Simulation summary

HfZrSnSe₆ in P3m1 by MACE-MPA-0 (machine-learned potential) (remark: doubtful: it relaxed to a cell whose proportions differ from the given one's by over 8%) -> single-crystal elastic constant C44 13.43 GPa, Voigt-Reuss-Hill Poisson ratio ν_VRH 0.324, speed of sound (longitudinal, polycrystalline) 3.554 km/s, polycrystalline shear wave velocity 1.812 km/s, Debye temperature from elastic constants 205.1 K
WPd₂NiGe₂ in P4̄m2 by PET-OMat-S (machine-learned potential) -> single-crystal elastic constant C44 0.58 GPa, Voigt-Reuss-Hill Poisson ratio ν_VRH 0.465
LaIn₂ in Cmmm by SevenNet-l3i5 (machine-learned potential) -> single-crystal elastic constant C44 18.16 GPa, Voigt-Reuss-Hill Poisson ratio ν_VRH 0.371, speed of sound (longitudinal, polycrystalline) 2.758 km/s, polycrystalline shear wave velocity 1.250 km/s, Debye temperature from elastic constants 137.8 K
MgIrZn₂O₆ in R3 by MACE-MPA-0 (machine-learned potential) -> single-crystal elastic constant C44 42.64 GPa, Voigt-Reuss-Hill Poisson ratio ν_VRH 0.350, speed of sound (longitudinal, polycrystalline) 5.422 km/s, polycrystalline shear wave velocity 2.601 km/s, Debye temperature from elastic constants 392.7 K
ZrTaSi in I4/mmm by PET-OMAD-S (machine-learned potential) -> single-crystal elastic constant C44 79.45 GPa, Voigt-Reuss-Hill Poisson ratio ν_VRH 0.341
Mg₄Pt₂PdCu in R3̄m by PET-OMat-S (machine-learned potential) -> single-crystal elastic constant C44 24.46 GPa, Voigt-Reuss-Hill Poisson ratio ν_VRH 0.389, speed of sound (longitudinal, polycrystalline) 3.913 km/s, polycrystalline shear wave velocity 1.669 km/s, Debye temperature from elastic constants 223.4 K
Ga2Al3BN6 in R3 by PET-OMat-S (machine-learned potential) -> single-crystal elastic constant C44 117.7 GPa, Voigt-Reuss-Hill Poisson ratio ν_VRH 0.227, Vickers hardness H_V from an empirical formula 19.98 GPa, speed of sound (longitudinal, polycrystalline) 9.309 km/s, polycrystalline shear wave velocity 5.530 km/s, Debye temperature from elastic constants 843.9 K
Pd3Cu2 in R-3m by EAM (force field) -> single-crystal elastic constant C44 36.59 GPa, Voigt-Reuss-Hill Poisson ratio ν_VRH 0.383, speed of sound (longitudinal, polycrystalline) 4.558 km/s, polycrystalline shear wave velocity 1.982 km/s, Debye temperature from elastic constants 277.7 K
K₅PtAuO₂ in P4/mmm by PBEsol -> single-crystal elastic constant C44 8.03 GPa, Voigt-Reuss-Hill Poisson ratio ν_VRH 0.278, speed of sound (longitudinal, polycrystalline) 3.180 km/s, polycrystalline shear wave velocity 1.764 km/s, Debye temperature from elastic constants 192.6 K
Ni₇Pd₂ in P6̄2m by MACE-MPA-0 (machine-learned potential) -> single-crystal elastic constant C44 23.14 GPa, Voigt-Reuss-Hill Poisson ratio ν_VRH 0.403, speed of sound (longitudinal, polycrystalline) 4.946 km/s, polycrystalline shear wave velocity 1.992 km/s, Debye temperature from elastic constants 292.3 K
Pd2B in I4/mcm, on the lattice of Co2B by PET-OMat-S (machine-learned potential) -> single-crystal elastic constant C44 149.2 GPa, Voigt-Reuss-Hill Poisson ratio ν_VRH 0.403, speed of sound (longitudinal, polycrystalline) 8.901 km/s, polycrystalline shear wave velocity 3.588 km/s, Debye temperature from elastic constants 589.2 K
ordered PbCdSe₀.₅Te₁.₅ in I4/mmm by PET-MAD-S 1.6 (machine-learned potential) -> single-crystal elastic constant C44 14.94 GPa, Voigt-Reuss-Hill Poisson ratio ν_VRH 0.275, speed of sound (longitudinal, polycrystalline) 3.161 km/s, polycrystalline shear wave velocity 1.761 km/s, Debye temperature from elastic constants 186.9 K
Mn₃GaVSe₈ in R3m by MACE-MPA-0 (machine-learned potential) -> single-crystal elastic constant C44 20.63 GPa, Voigt-Reuss-Hill Poisson ratio ν_VRH 0.241, speed of sound (longitudinal, polycrystalline) 3.438 km/s, polycrystalline shear wave velocity 2.008 km/s, Debye temperature from elastic constants 238.7 K
VCrC in P-31m by SevenNet-l3i5 (machine-learned potential) -> single-crystal elastic constant C44 79.08 GPa, Voigt-Reuss-Hill Poisson ratio ν_VRH 0.359, speed of sound (longitudinal, polycrystalline) 7.457 km/s, polycrystalline shear wave velocity 3.495 km/s, Debye temperature from elastic constants 535.5 K
ordered Sr₀.₅Ca₀.₅AuAl in P3̄m1 by PET-OMat-S (machine-learned potential) -> single-crystal elastic constant C44 24.04 GPa, Voigt-Reuss-Hill Poisson ratio ν_VRH 0.337, speed of sound (longitudinal, polycrystalline) 3.106 km/s, polycrystalline shear wave velocity 1.542 km/s, Debye temperature from elastic constants 177.7 K
RbLa₂TlSe₄ in P6̄m2 by PET-OMAD-S (machine-learned potential) -> single-crystal elastic constant C44 19.46 GPa, Voigt-Reuss-Hill Poisson ratio ν_VRH 0.330, speed of sound (longitudinal, polycrystalline) 2.954 km/s, polycrystalline shear wave velocity 1.487 km/s, Debye temperature from elastic constants 156.6 K